crystal	theory	remark	terrace hopping rate per path at 25 °C [s⁻¹]	terrace hopping rate per path at 100 °C [s⁻¹]	terrace hopping rate per path at 250 °C [s⁻¹]	terrace hopping rate per path at 400 °C [s⁻¹]
a single Cu adatom at a B step (with a triangular microfacet) of Cu(111)	transition-state theory on r²SCAN+rVV10	this method missed its lab check on barriers; only a scale, as the barrier is under 3 kT	2.3e+11	3.6e+11	5.8e+11	7.6e+11